Task: estimate the r²SCAN+rVV10 result for the Dy2AsS(102) surface [Pmmn].
Answer: γ_surf 0.9 J m⁻²

Task: estimate the r2SCAN meta-GGA result for the Zr2Co2Zn(013) surface [Immm].
Answer: γ_surf 2.0 J m⁻²

Q: What does RPBE give for the (11-26) surface of In6Sn7 [R-3m]?
A: The γ_surf is 0.2 J m⁻².

Task: estimate the r²SCAN+rVV10 result for the LiBiS2(10-14) surface [R-3m].
Answer: γ_surf 0.4 J m⁻²

Q: What does r2SCAN meta-GGA give for the Lu5Pt3(10-10) surface [P63/mcm]?
A: The γ_surf is 1.3 J m⁻².

Task: estimate the r²SCAN+rVV10 result for the SnSb2Te3(01-16) surface [P3m1].
Answer: γ_surf 0.4 J m⁻²

Task: estimate the r2SCAN meta-GGA result for the (10-1) surface of YSc2N3 [C2/m].
Answer: γ_surf 1.2 J m⁻²

Task: estimate the DFT (PBEsol) result for the molybdenum triboride(20-25) surface [R-3m].
Answer: γ_surf 3.3 J m⁻²

Q: What does r2SCAN meta-GGA give for the BiPd2Te3(100) surface [P21]?
A: The γ_surf is 0.4 J m⁻².

Task: estimate the r2SCAN meta-GGA result for the Hf2VFeAl2(111) surface [Amm2].
Answer: γ_surf 2.2 J m⁻²

Task: estimate the r2SCAN meta-GGA result for the Ta4MoC4(001) surface [I4/m].
Answer: γ_surf 2.0 J m⁻²

Task: estimate the r2SCAN meta-GGA result for the Zr2NbAlB8(0001) surface [P6/mmm].
Answer: γ_surf 1.4 J m⁻²

Task: estimate the r2SCAN meta-GGA result for the (110) surface of Fe4Ga [I4/m].
Answer: γ_surf 2.2 J m⁻²

Q: What does r2SCAN meta-GGA give for the Sc8ZrTi9B36(10-11) surface [R-3m]?
A: The γ_surf is 3.5 J m⁻².

Q: What does r²SCAN+U give for the Y7InCr8Te8O48(1-101) surface [P-1] (remark: may be polar)?
A: The γ_surf is 1.3 J m⁻².

Q: What does r2SCAN meta-GGA give for the Mg4Hg(231) surface [I4/m]?
A: The γ_surf is 0.7 J m⁻².

Q: What does r²SCAN+rVV10 give for the NaBa8Ag7Te8F8(102) surface [I-4m2] (remark: may be polar)?
A: The γ_surf is 0.6 J m⁻².

Q: What does r²SCAN+rVV10 give for the (123) surface of Hg2SnSiP4 [I-4]?
A: The γ_surf is 0.8 J m⁻².

Task: estimate the r2SCAN meta-GGA result for the SrLa2O4(100) surface [Fd-3m] (remark: may be polar).
Answer: γ_surf 1.1 J m⁻²

Q: What does r2SCAN meta-GGA give for the Nb4V2Si5(001) surface [Ibam]?
A: The γ_surf is 2.3 J m⁻².

Task: estimate the r2SCAN meta-GGA result for the (001) surface of SrCu9Si4 [I4/mcm].
Answer: γ_surf 1.4 J m⁻²

Q: What does r²SCAN+rVV10 give for the As3TeSe6(10-3) surface [P21/m] (remark: perhaps lowered by a distortion)?
A: The γ_surf is 0.2 J m⁻².

Task: estimate the r2SCAN meta-GGA result for the RbBa7W8O32(103) surface [P1].
Answer: γ_surf 0.5 J m⁻²

Task: estimate the r²SCAN+rVV10 result for the scheelite hafnium germanate(105) surface.
Answer: γ_surf 1.8 J m⁻²